Calculated properties

Within r2SCAN, arsenic incorporated on the aluminum sublattice in zincblende aluminum phosphide [No. 216] (in the q = +2 charge state) is found to have an on-site force constant of As (in any direction) of 12.9 eV/Å².

Within HSE06, an interstitial arsenic atom in 3C-silicon carbide (in the q = +5 charge state) is found to have an on-site force constant of As (softest direction) of 29.3 eV/Å², an on-site force constant of As (intermediate direction) of 29.3 eV/Å² and an on-site force constant of As (stiffest direction) of 31.0 eV/Å².

Within r2SCAN, a substitutional arsenic impurity in diamond cubic silicon [No. 227] (in the q = +1 charge state) is found to have an on-site force constant of As (in any direction) of 12.3 eV/Å².

As on Ga's site in ZnInGaO4 [R3m] (ordered model, neutral) was studied in PBEsol, where its on-site force constant of As (softest direction) equals 12.7 eV/Å², its on-site force constant of As (intermediate direction) equals 14.4 eV/Å² and its on-site force constant of As (stiffest direction) equals 15.1 eV/Å².

Interstitial As in C [Fd-3m] (charge +1, 2 unpaired electrons) was studied in r2SCAN, where its on-site force constant of As (softest direction) equals 45.4 eV/Å², its on-site force constant of As (intermediate direction) equals 56.4 eV/Å² and its on-site force constant of As (stiffest direction) equals 63.2 eV/Å².

Within PBEsol, arsenic incorporated on the indium sublattice in cubic indium phosphide [No. 216] (electrically neutral) (remark: from a small supercell, whose images affect the defect strongly) is found to have an on-site force constant of As (in any direction) of 7.5 eV/Å².

Within r2SCAN, an interstitial arsenic atom in wurtzite aluminum nitride [No. 186] (in the q = -1 charge state) (remark: rough, as an atom is too loosely held to be harmonic) is found to have an on-site force constant of As (softest direction) of 6.9 eV/Å², an on-site force constant of As (intermediate direction) of 27.4 eV/Å² and an on-site force constant of As (stiffest direction) of 33.6 eV/Å².

Within r2SCAN, As on B's site in BN [F-43m] (charge +1, 1 unpaired electron) is found to have an on-site force constant of As (softest direction) of 32.7 eV/Å², an on-site force constant of As (intermediate direction) of 47.3 eV/Å² and an on-site force constant of As (stiffest direction) of 47.3 eV/Å².

Within PBEsol, As on O's site in wurtzite BeO [P63mc] (charge -1) is found to have an on-site force constant of As (softest direction) of 27.5 eV/Å², an on-site force constant of As (intermediate direction) of 27.5 eV/Å² and an on-site force constant of As (stiffest direction) of 27.7 eV/Å².

Arsenic incorporated on the oxygen sublattice in cubic indium(III) oxide (net charge +1, off-centre As in the optimised geometry) was studied in PBEsol, where its on-site force constant of As (softest direction) equals 8.7 eV/Å², its on-site force constant of As (intermediate direction) equals 14.8 eV/Å² and its on-site force constant of As (stiffest direction) equals 22.5 eV/Å².